IrCo3 (space group I4/mmm, no. 139) by r2SCAN -> first-neighbor distance r(Co–Co) 2.57 Å, d_NN(Co–Ir) 2.57 Å
NiHf6P2 (space group P-62m, no. 189) by r2SCAN -> d_NN(Hf–Ni) 2.54 Å, d_NN(Hf–P) 2.77 Å
BiBa6S2I3 (space group C2/m, no. 12) by r²SCAN+rVV10 -> d_NN(Ba–S) 3.18 Å, d_NN(Ba–Bi) 3.37 Å, d_NN(Ba–I) 3.48 Å
C11H11N3O6S (space group Cc, no. 9) by r²SCAN+rVV10 -> d_NN(H–O) 0.99 Å, d_NN(H–N) 1.01 Å, d_NN(C–H) 1.08 Å, d_NN(O–N) 1.23 Å, d_NN(C–N) 1.32 Å, d_NN(C–O) 1.34 Å
VSbO4 (space group P21/c, no. 14) by r2SCAN -> d_NN(Sb–O) 1.98 Å, d_NN(V–O) 1.99 Å
Pt2La2Ca (space group P4/mbm, no. 127) by r2SCAN -> d_NN(La–Pt) 3.07 Å, d_NN(Ca–Pt) 3.11 Å
Ta2NbB6 (space group P6/mmm) by r2SCAN -> first-neighbor distance r(B–B) 1.78 Å, d_NN(Ta–B) 2.43 Å, d_NN(Nb–B) 2.44 Å
C17H15NO5 (space group P-1, no. 2) by r²SCAN+rVV10 -> d_NN(C–H) 1.08 Å, d_NN(C–O) 1.23 Å, d_NN(O–N) 1.23 Å, first-neighbor distance r(C–C) 1.35 Å
Ga2Au2Ca (space group P4/nmm, no. 129) by r2SCAN -> d_NN(Au–Ga) 2.51 Å, d_NN(Ca–Au) 3.32 Å
MgHf2Pt9 (space group P4/mmm) by r2SCAN -> d_NN(Hf–Pt) 2.78 Å, d_NN(Mg–Pt) 2.80 Å, first-neighbor distance r(Pt–Pt) 2.80 Å
InZnMn4N2 (space group P-6m2, no. 187) by r2SCAN -> d_NN(Mn–N) 2.06 Å, d_NN(Mn–Zn) 2.74 Å, d_NN(Mn–In) 2.96 Å
PbCa2I6 (space group R-3m, no. 166) by r²SCAN+rVV10 -> d_NN(Ca–I) 3.14 Å, d_NN(Pb–I) 3.23 Å
C10H9FN2O4 (space group P-1) by r²SCAN+rVV10 -> d_NN(C–H) 1.08 Å, d_NN(C–O) 1.22 Å, d_NN(O–N) 1.23 Å, d_NN(C–F) 1.34 Å, first-neighbor distance r(C–C) 1.38 Å, d_NN(C–N) 1.38 Å
CdLi3Na3I8 (space group R-3m, no. 166) by r²SCAN+rVV10 -> d_NN(Li–I) 3.01 Å, d_NN(Cd–I) 3.02 Å, d_NN(Na–I) 3.16 Å
BiPdBaSb (space group Cmcm, no. 63) by r²SCAN+rVV10 -> d_NN(Pd–Sb) 2.63 Å, d_NN(Pd–Bi) 2.81 Å, d_NN(Ba–Sb) 3.69 Å
AuZr2 (space group C2/m, no. 12) by r2SCAN -> d_NN(Zr–Au) 2.89 Å
C8H10N4NiO6S2 (space group P-1, no. 2) by r²SCAN+rVV10 -> d_NN(O–H) 0.98 Å, d_NN(N–H) 1.03 Å, d_NN(C–H) 1.08 Å, d_NN(C–O) 1.27 Å, d_NN(C–N) 1.34 Å, d_NN(C–S) 1.69 Å
TlCuScSe3 (space group P21/m) by r²SCAN+rVV10 -> d_NN(Cu–Se) 2.41 Å, d_NN(Sc–Se) 2.68 Å, d_NN(Tl–Se) 3.18 Å
Pd2SrB2C (space group I4/mmm, no. 139) by r2SCAN -> d_NN(B–C) 1.46 Å, d_NN(Pd–B) 2.27 Å, d_NN(Sr–C) 2.79 Å
Pd3Ti2Zr (space group P4/mmm, no. 123) by r2SCAN -> d_NN(Ti–Pd) 2.74 Å, first-neighbor distance r(Zr–Zr) 2.90 Å
Au2Co3La8 (space group C2/m, no. 12) by r2SCAN -> d_NN(La–Co) 2.67 Å, d_NN(La–Au) 3.12 Å
Mg4ZnIn7 (space group P-3m1) by r2SCAN -> d_NN(Zn–In) 2.86 Å, d_NN(Mg–In) 3.05 Å
Fe2W Laves phase by r2SCAN -> first-neighbor distance r(Fe–Fe) 2.35 Å, d_NN(W–Fe) 2.77 Å
VTi10Sb5 (space group I422, no. 97) by r2SCAN -> first-neighbor distance r(Ti–Ti) 2.64 Å, d_NN(V–Sb) 2.64 Å, d_NN(Ti–V) 2.73 Å, d_NN(Ti–Sb) 2.76 Å